First-principles data

We ran r2SCAN+rVV10 on a free-standing (-111) film of 5 cation layers cut from monoclinic (P21/c) HfO2 (with 1 × (3 O replaced by 2 N) on each face per 44 Å² cell) (remark: not checked against measurements) and found that its effective coordination number (ECN) in cation layer 1 from the surface, top and bottom averaged is 5.5, its effective coordination number (ECN) in cation layer 2 from the surface, top and bottom averaged is 6.8 and its effective coordination number (ECN) in cation layer 3 from the surface, top and bottom averaged is 6.7.
We ran r2SCAN+rVV10 on a vacuum-separated Hf0.5Zr0.5O2 (-111) slab containing 5 cation layers and constructed from the monoclinic structure (space group P21/c) (alternating Hf and Zr planes, 2 O per surface per 44 Å² cell replaced by 2 F each) (remark: not checked against measurements) and found that its effective coordination number (ECoN) of cation layer 1 from the higher-vacuum-level surface is 6.1, its effective coordination number (ECoN) of cation layer 2 from the higher-vacuum-level surface is 6.7, its effective coordination number (ECoN) of cation layer 3 from the higher-vacuum-level surface is 6.7, its effective coordination number (ECoN) of cation layer 4 from the higher-vacuum-level surface is 6.7 and its effective coordination number (ECoN) of cation layer 5 from the higher-vacuum-level surface is 6.7.
We ran r2SCAN+rVV10 on a vacuum-separated ZrO2 (100) slab containing 5 cation layers and constructed from the monoclinic structure (space group P21/c) (clean surface) (remark: not checked against measurements) and found that its effective coordination number (ECoN) of cation layer 1 from the higher-vacuum-level surface is 5.2, its effective coordination number (ECoN) of cation layer 2 from the higher-vacuum-level surface is 6.7, its effective coordination number (ECoN) of cation layer 3 from the higher-vacuum-level surface is 6.8, its effective coordination number (ECoN) of cation layer 4 from the higher-vacuum-level surface is 6.8 and its effective coordination number (ECoN) of cation layer 5 from the higher-vacuum-level surface is 4.7.